With r²SCAN+rVV10, we obtain for the reaction H2S(g) → SH* + H* (dissociative adsorption) at two atoms of one trimer (bare As and bare As) on (2×2) reconstruction of clean InAs(111)B (1.92 nm² cell) a S-As distance at the transition state (a bond that the reaction forms) of 2.60 Å, a H-As distance at the transition state (a bond that the reaction forms) of 1.57 Å, a S-H distance at the transition state (a bond that the reaction breaks) of 2.15 Å and a lower bound on the transition state's imaginary frequency of 506 cm-1.